Simulation summary

r2SCAN+rVV10//rev-vdW-DF2 run on the reaction CH2NH2* → CHNH2* + H* on Mo(110) (remark: the same calculation in rev-vdW-DF2 missed its lab check) finished: activation barrier relative to the adsorbed reactant = 0.59 eV
RPBE//rev-vdW-DF2 run on CH₂C(O)CHC(C)O(a) → CH₂C(O)CHCO(a) + C(a) on the ruthenium (0001) surface finished: activation barrier relative to the adsorbed reactant = 0.62 eV